First-principles data

[DFT-r2SCAN] alpha-alumina [R-3c], F–Ca complex (F_O–Ca_Al), charge -2, atom: Al with 1 F at 1.79 Å and 5 O at 1.89 to 2.02 Å, 1.8 Å from the defect: ground-state q_Bader(Al) = 2.44 e, Bader charge difference Δq of Al (defective minus pristine crystal) = -0.07 e
[DFT-r2SCAN] aluminum nitride, vacancy–Li complex (V_N–Li_Al), charge +1, atom: Al with 4 N at 1.81 to 2.24 Å and 1 Al at 2.64 Å, 2.6 Å from the defect: ground-state q_Bader(Al) = 2.36 e, Bader charge difference Δq of Al (defective minus pristine crystal) = -0.04 e